{"formula": "zincite (zinc oxide)", "case": "S interstitial migration, path: the lowest for long-range travel, charge 0", "xc": "HSE06", "remark": "not checked against measurements", "E_mig [eV]": 0.86}
{"formula": "diffusion of the pair of substitutional Ru and a vacancy on Al sites along the Σ5 (210)[001] symmetric tilt grain boundary in L12 Al3Sc", "xc": "PBEsol", "remark": "not checked against measurements", "Em along [001] [eV]": 1.67}